1. TiTaN2 (I41/amd), O trapped at a vacancy of Ta: PBEsol on rescaled r²SCAN geometries (remark: not checked against measurements; the real crystal is probably full of vacancies, unlike this ideal one; the lone vacancy reconstructs, with one Ti atom moved from its own site to a site of Ta) log10 of the vacancy-to-host-atom ratio at which half of the oxygen is trapped at 100 °C -17.9, log10 of the vacancy-to-host-atom ratio at which half of the oxygen is trapped at 400 °C -10.1, log10 of the vacancy-to-host-atom ratio at which half of the oxygen is trapped at 800 °C -6.5